{"formula": "ordered V3W0.75Mo0.25", "sg": "P4/mmm, no. 123", "xc": "r²SCAN", "ω_p [eV]": 6.34, "rms Fermi velocity ⟨v_F²⟩^(1/2) [×10⁵ m/s]": 4.22, "ρλ [×10⁻¹⁶ Ω m²]": 5.77, "minimum unscreened plasma frequency [eV]": 5.90, "ω_p,max [eV]": 6.55, "figure of merit ρλ along the optimal transport axis [×10⁻¹⁶ Ω m²]": 5.37}
{"formula": "RbNa6Hg4", "sg": "P-6m2, no. 187", "xc": "r²SCAN", "ω_p [eV]": 2.40, "rms Fermi velocity ⟨v_F²⟩^(1/2) [×10⁵ m/s]": 3.96, "ρλ [×10⁻¹⁶ Ω m²]": 37.1, "minimum unscreened plasma frequency [eV]": 2.14, "ω_p,max [eV]": 2.85, "figure of merit ρλ along the optimal transport axis [×10⁻¹⁶ Ω m²]": 30.4}
{"formula": "CaZrSb2", "sg": "R3m", "xc": "r2SCAN+rVV10", "ω_p [eV]": 2.80, "rms Fermi velocity ⟨v_F²⟩^(1/2) [×10⁵ m/s]": 5.82, "ρλ [×10⁻¹⁶ Ω m²]": 37.7, "minimum unscreened plasma frequency [eV]": 2.63, "ω_p,max [eV]": 2.88, "figure of merit ρλ along the optimal transport axis [×10⁻¹⁶ Ω m²]": 35.1}
{"formula": "Sc3Hf3TiN8", "sg": "R-3m, no. 166", "xc": "r²SCAN", "ω_p [eV]": 3.80, "rms Fermi velocity ⟨v_F²⟩^(1/2) [×10⁵ m/s]": 7.49, "ρλ [×10⁻¹⁶ Ω m²]": 25.6, "minimum unscreened plasma frequency [eV]": 3.79, "ω_p,max [eV]": 3.81, "figure of merit ρλ along the optimal transport axis [×10⁻¹⁶ Ω m²]": 25.3}
{"formula": "La4RhPS2", "sg": "P2/m, no. 10", "xc": "r2SCAN+rVV10", "ω_p [eV]": 2.33, "rms Fermi velocity ⟨v_F²⟩^(1/2) [×10⁵ m/s]": 2.65, "ρλ [×10⁻¹⁶ Ω m²]": 26.0, "minimum unscreened plasma frequency [eV]": 1.50, "ω_p,max [eV]": 3.11, "figure of merit ρλ along the optimal transport axis [×10⁻¹⁶ Ω m²]": 15.3}
{"formula": "Zr2Ni2Ge", "sg": "C2/c", "xc": "r²SCAN", "ω_p [eV]": 2.87, "rms Fermi velocity ⟨v_F²⟩^(1/2) [×10⁵ m/s]": 2.44, "ρλ [×10⁻¹⁶ Ω m²]": 15.8, "minimum unscreened plasma frequency [eV]": 2.51, "ω_p,max [eV]": 3.31, "figure of merit ρλ along the optimal transport axis [×10⁻¹⁶ Ω m²]": 12.6}
{"formula": "Mg2AgGa2Al2", "sg": "C2/m, no. 12", "xc": "r²SCAN", "ω_p [eV]": 6.82, "rms Fermi velocity ⟨v_F²⟩^(1/2) [×10⁵ m/s]": 10.6, "ρλ [×10⁻¹⁶ Ω m²]": 11.6, "minimum unscreened plasma frequency [eV]": 6.00, "ω_p,max [eV]": 7.64, "figure of merit ρλ along the optimal transport axis [×10⁻¹⁶ Ω m²]": 9.66}
{"formula": "Ba2Zn3GaGe4", "sg": "P-4m2, no. 115", "xc": "r²SCAN", "ω_p [eV]": 4.04, "rms Fermi velocity ⟨v_F²⟩^(1/2) [×10⁵ m/s]": 8.46, "ρλ [×10⁻¹⁶ Ω m²]": 31.7, "minimum unscreened plasma frequency [eV]": 0.90, "ω_p,max [eV]": 4.91, "figure of merit ρλ along the optimal transport axis [×10⁻¹⁶ Ω m²]": 22.1}
{"formula": "CaIr6Ga12", "sg": "R-3m", "xc": "r²SCAN", "ω_p [eV]": 3.48, "rms Fermi velocity ⟨v_F²⟩^(1/2) [×10⁵ m/s]": 5.08, "ρλ [×10⁻¹⁶ Ω m²]": 22.7, "minimum unscreened plasma frequency [eV]": 3.08, "ω_p,max [eV]": 3.67, "figure of merit ρλ along the optimal transport axis [×10⁻¹⁶ Ω m²]": 21.6}
{"formula": "CaSc4In5", "sg": "P4/mmm, no. 123", "xc": "r²SCAN", "ω_p [eV]": 3.09, "rms Fermi velocity ⟨v_F²⟩^(1/2) [×10⁵ m/s]": 3.97, "ρλ [×10⁻¹⁶ Ω m²]": 24.4, "minimum unscreened plasma frequency [eV]": 2.22, "ω_p,max [eV]": 3.44, "figure of merit ρλ along the optimal transport axis [×10⁻¹⁶ Ω m²]": 19.6}
{"formula": "Ta6V7", "sg": "R-3m, no. 166", "xc": "r²SCAN", "ω_p [eV]": 2.62, "rms Fermi velocity ⟨v_F²⟩^(1/2) [×10⁵ m/s]": 1.91, "ρλ [×10⁻¹⁶ Ω m²]": 15.6, "minimum unscreened plasma frequency [eV]": 2.09, "ω_p,max [eV]": 2.85, "figure of merit ρλ along the optimal transport axis [×10⁻¹⁶ Ω m²]": 13.8}
{"formula": "Ni5Zn2Si", "sg": "I4/mmm", "xc": "r²SCAN", "ω_p [eV]": 4.86, "rms Fermi velocity ⟨v_F²⟩^(1/2) [×10⁵ m/s]": 4.48, "ρλ [×10⁻¹⁶ Ω m²]": 9.98, "minimum unscreened plasma frequency [eV]": 4.30, "ω_p,max [eV]": 5.82, "figure of merit ρλ along the optimal transport axis [×10⁻¹⁶ Ω m²]": 7.53}
{"formula": "LaFeB", "sg": "P4/nmm", "xc": "r2SCAN+rVV10", "ω_p [eV]": 2.10, "rms Fermi velocity ⟨v_F²⟩^(1/2) [×10⁵ m/s]": 3.10, "ρλ [×10⁻¹⁶ Ω m²]": 39.4, "minimum unscreened plasma frequency [eV]": 0.57, "ω_p,max [eV]": 2.55, "figure of merit ρλ along the optimal transport axis [×10⁻¹⁶ Ω m²]": 27.4}
{"formula": "CeSc3Ru3", "sg": "R3m, no. 160", "xc": "r²SCAN", "ω_p [eV]": 3.04, "rms Fermi velocity ⟨v_F²⟩^(1/2) [×10⁵ m/s]": 3.77, "ρλ [×10⁻¹⁶ Ω m²]": 21.4, "minimum unscreened plasma frequency [eV]": 2.77, "ω_p,max [eV]": 3.16, "figure of merit ρλ along the optimal transport axis [×10⁻¹⁶ Ω m²]": 19.9}
{"formula": "LaAuAl6", "sg": "P4/mmm, no. 123", "xc": "r²SCAN", "ω_p [eV]": 3.47, "rms Fermi velocity ⟨v_F²⟩^(1/2) [×10⁵ m/s]": 5.99, "ρλ [×10⁻¹⁶ Ω m²]": 26.5, "minimum unscreened plasma frequency [eV]": 3.12, "ω_p,max [eV]": 3.64, "figure of merit ρλ along the optimal transport axis [×10⁻¹⁶ Ω m²]": 24.7}
{"formula": "Ca4Co2NiC5", "sg": "C2/m, no. 12", "xc": "r²SCAN", "ω_p [eV]": 1.40, "rms Fermi velocity ⟨v_F²⟩^(1/2) [×10⁵ m/s]": 1.76, "ρλ [×10⁻¹⁶ Ω m²]": 52.4, "minimum unscreened plasma frequency [eV]": 0.37, "ω_p,max [eV]": 2.27, "figure of merit ρλ along the optimal transport axis [×10⁻¹⁶ Ω m²]": 21.1}